- rhombohedral YOF (R-3m), ion: F, by: vacancy, directions: 1: r2SCAN (on a learned potential's structures, which DFT didn't relax again where its forces were small, with any size correction from that potential's own relaxations) F vacancy migration barrier 0.13 eV